Calculations on Cu3GeP7 [P21/m] with HSE06 with spin-orbit coupling where it matters, averaged at 300 K, over all directions yield a direction-averaged hole mass from HSE06 of 0.53 m_e.

Calculations on Cu3Mo2O8(OH)2 [P-1] with r²SCAN+U (remark: the magnetic order is undecided) yield a maximum local magnetic moment of 0.75 Bohr magnetons, a saturation magnetization of 0.17 T and an energy of the lowest non-ferromagnetic order relative to the ferromagnetic state of 0.0 meV per magnetic atom.

With r2SCAN, we obtain for a (001)-oriented surface of Cs2AgVS4 (cesium silver vanadium sulfide) [Fddd] a γ_surf of 0.1 J/m^2.

Calculations on Cu12IrO4(PO4)3 [P1] with r2SCAN yield a V/N of 11 Å³/atom.